Calculated properties

C₁₃H₁₆Cl₃NO₇ (P1̄)
functional: r²SCAN+rVV10
main component Vzz of the EFG tensor at N: -7.16 ×10²¹ V/m²
asymmetry parameter of the electric field gradient at N: 0.37
magnitude of the N quadrupole coupling constant: 3.54 MHz
position of the highest-frequency peak in the nitrogen NQR spectrum: 2.98 MHz

BaMgZnSn₂ (I4̄m2)
functional: DFT-r2SCAN
main component Vzz of the EFG tensor at Sn: -17.6 ×10²¹ V/m²
asymmetry parameter of the electric field gradient at Sn: 0.76